| formula | system | functional | remark | result |
|---|---|---|---|---|
| clean Si(100) surface with the p(2×2) buckled-dimer reconstruction | one impact of a neutral 5 eV Cl atom, 0° off-normal, 0 K slab, initial line of flight 1.79 Å from Si in the top layer and 0.84 Å from Si at z = 1.4 Å, depth z positive into the slab from the outermost host atom | r2SCAN molecular dynamics | one trajectory, not a mean | projectile–nearest-atom separation at 1.3 fs 3.78 Å; projectile–nearest-atom separation at 12.4 fs 3.22 Å; projectile–nearest-atom separation at 22.9 fs 2.68 Å; projectile–nearest-atom separation at 32.8 fs 2.14 Å; projectile–nearest-atom separation at 43.2 fs 1.76 Å; projectile–nearest-atom separation at 45 fs 1.76 Å |
| clean monoclinic HfO2(-111) surface | one impact of a neutral 25 eV Cl atom, incident at 90° to the surface plane, undeflected path 0.80 Å from O and 1.59 Å from Hf, respectively 1.2 and 1.2 Å beneath the highest host atom, depth positive below that atom, target temperature 0 K | r2SCAN molecular dynamics | one trajectory, not a mean | projectile–nearest-atom separation at 31.2 fs 1.50 Å; projectile–nearest-atom separation at 40.4 fs 1.97 Å; projectile–nearest-atom separation at 90.2 fs 2.33 Å; projectile–nearest-atom separation at 116.6 fs 2.47 Å; projectile–nearest-atom separation at 140.2 fs 2.64 Å; projectile–nearest-atom separation at 203.8 fs 2.59 Å |
| graphite (0001) substrate | one impact of a neutral 56 eV Ar atom, normal incidence, impact parameters 0.70 and 0.72 Å to two top-layer C atoms, slab at 0 K, depth measured from the topmost host atom, positive inward | r2SCAN molecular dynamics | one trajectory, not a mean | projectile–nearest-atom separation at 0.8 fs 3.39 Å; projectile–nearest-atom separation at 4.7 fs 2.76 Å; projectile–nearest-atom separation at 8.7 fs 2.15 Å; projectile–nearest-atom separation at 13 fs 1.62 Å; projectile–nearest-atom separation at 17 fs 1.39 Å; projectile–nearest-atom separation at 18.2 fs 1.39 Å |
| bare W(100) | one impact of a neutral 25 eV He atom, incident along the normal, on a line that passes 0.70 Å from W at the top and 1.64 Å from W 1.5 Å below the top, slab at 0 K, depths below the host's highest atom, negative above it | r2SCAN molecular dynamics | one trajectory, not a mean | projectile–nearest-atom separation at 10.8 fs 1.46 Å; projectile–nearest-atom separation at 12.8 fs 1.97 Å; projectile–nearest-atom separation at 19 fs 1.70 Å; projectile–nearest-atom separation at 25 fs 1.73 Å; projectile–nearest-atom separation at 31.1 fs 1.86 Å; projectile–nearest-atom separation at 36.9 fs 3.58 Å |
| amorphous SiO2 (1.4 free OH nm⁻²) | one impact of a neutral 5 eV H atom, incident along the normal, aimed at a point 0.1 Å from the highest Si atom, on a line that passes 1.28 Å from O at the top and 1.96 Å from H 0.1 Å above the top, slab at 0 K, depths below the host's highest atom, negative above it | r2SCAN molecular dynamics | one trajectory, not a mean; a learned potential made the glass | projectile–nearest-atom separation at 0.3 fs 2.82 Å; projectile–nearest-atom separation at 2.3 fs 2.28 Å; projectile–nearest-atom separation at 4.4 fs 1.80 Å; projectile–nearest-atom separation at 6.6 fs 1.46 Å; projectile–nearest-atom separation at 9.4 fs 1.13 Å; projectile–nearest-atom separation at 10.3 fs 1.21 Å |
| clean (111) surface of platinum | one impact of a neutral 6.8 eV Xe atom, incident angle 30° (0° = normal), undeflected path 1.18 Å from one Pt and 1.58 Å from a second, both in the top layer, sample at 0 K, depths referenced to the topmost host atom, negative outward | r2SCAN molecular dynamics | one trajectory, not a mean | projectile–nearest-atom separation at 1.3 fs 4.46 Å; projectile–nearest-atom separation at 24 fs 3.83 Å; projectile–nearest-atom separation at 44.4 fs 3.22 Å; projectile–nearest-atom separation at 65.1 fs 2.63 Å; projectile–nearest-atom separation at 88.1 fs 2.16 Å; projectile–nearest-atom separation at 93.9 fs 2.13 Å |
| clean (111) surface of copper | one impact of a neutral 5 eV H atom, impact along the surface normal, target point offset 0.1 Å from the highest Cu, initial lateral distances 0.10 Å to top Cu and 1.36 Å to subsurface Cu (2.1 Å deep), substrate temperature 0 K, depths referenced to the highest host atom, positive inward | r2SCAN molecular dynamics | one trajectory, not a mean; leaves out the loss to the electrons, which may be larger | projectile–nearest-atom separation at 0.3 fs 2.81 Å; projectile–nearest-atom separation at 2.2 fs 2.18 Å; projectile–nearest-atom separation at 4 fs 1.55 Å; projectile–nearest-atom separation at 6.2 fs 0.91 Å; projectile–nearest-atom separation at 6.5 fs 0.91 Å; projectile–nearest-atom separation at 8.5 fs 1.49 Å |
| single layer of MoS2 | one impact of a neutral 5 eV H atom, normal incidence, impact parameters 1.44 and 1.89 Å to two top-layer S atoms, slab at 0 K, depth measured from the topmost host atom, positive inward | r2SCAN molecular dynamics | one trajectory, not a mean | projectile–nearest-atom separation at 0.3 fs 3.02 Å; projectile–nearest-atom separation at 2.3 fs 2.49 Å; projectile–nearest-atom separation at 4.3 fs 2.00 Å; projectile–nearest-atom separation at 6.3 fs 1.62 Å; projectile–nearest-atom separation at 8.3 fs 1.39 Å; projectile–nearest-atom separation at 10.5 fs 1.44 Å |
| Mo(110), with half a layer of O in threefold hollows (2×1) | one impact of a neutral 25 eV Ar atom, incident along the normal, aimed at a point 0.1 Å from the highest Mo atom, on a line that passes 1.77 Å from O 1.1 Å above the top and 1.78 Å from O 1.1 Å above the top, slab at 0 K, depths below the host's highest atom, negative above it | r2SCAN molecular dynamics | one trajectory, not a mean | projectile–nearest-atom separation at 41.1 fs 2.47 Å; projectile–nearest-atom separation at 51.9 fs 2.78 Å; projectile–nearest-atom separation at 62.2 fs 3.01 Å; projectile–nearest-atom separation at 72.6 fs 2.99 Å; projectile–nearest-atom separation at 93.2 fs 3.33 Å; projectile–nearest-atom separation at 103.5 fs 3.65 Å |